First-principles data

## lanthanum ferrite (space group R-3c, #167), NM calculation
PBEsol results
density of states within about 0.2 eV of the Fermi level: 1.176 states/eV per atom
energy relative to the ferromagnetic start: 411.2 meV per Fe atom

## Sr2ZrSnO6 (space group I4/m)
SevenNet-0 (machine-learned potential) results
volume: 14.1 Å³ per atom

## V2CSi (space group R-3m, #166), (0001) biaxial strain, ε∥ = +2.25%, ε⊥ = 0
PBEsol results
theoretical band gap: 0.00 eV

## RbLaAl2Ge2 (space group Pmm2, #25)
r²SCAN results
density of states within about 0.2 eV of the Fermi level: 0.409 states/eV per atom

## SnGe (space group P63mc), +2.4% biaxial strain in the (11-20) plane, other dimensions held
PET-OMAD-S (machine-learned potential) results
remark: without LO-TO splitting
highest zone-center phonon frequency: 213 cm⁻¹

## scandium tantalate (space group I-4m2, #119), ε_[100] = -3%, uniaxial
r²SCAN results
lattice constant c: 10.49 Å
density: 6.108 g/cm³
mean distance to the nearest neighbour: 1.980 Å
shortest distance from Ta to its first shell of neighbours: 1.945 Å
longest distance from Ta to its first shell of neighbours: 2.006 Å
mean transverse strain: 1.115 %

## ordered Ge0.25Sn0.75O2 (space group C2/m, #12)
MACE-MPA-0 (machine-learned potential) results
bulk modulus: 182 GPa

## K2PbF4 (space group I4/mmm, #139)
PBEsol results
volume: 21.9 Å³ per atom

## AlTaO4 (space group Cmmm)
LAK results
remark: doubtful: it includes the strain energy of another functional's geometry
energy relative to the Pbcn structure: 64.75 meV/atom

## WCrN2 (space group P-3m1, #164)
LDA results
remark: doubtful
density of states within about 0.2 eV of the Fermi level: 0.657 states/eV per atom
mean Fermi velocity: 4.527 10⁵ m/s

## Fe2PtCo9 (space group P4/mmm, #123)
WC results
density of states within about 0.4 eV of the Fermi level: 1.262 states/eV per atom
spin polarisation near the Fermi level: -30.55 %
largest spin moment on one atom: 2.397 μB

## tetragonal CrB (space group I41/amd), +2.25% shear strain between [110] and [001]
PBEsol results
density of states within about 0.2 eV of the Fermi level: 0.530 states/eV per atom
energy relative to the unstrained cell: 3.114 meV/atom
shear stress: 5.450 GPa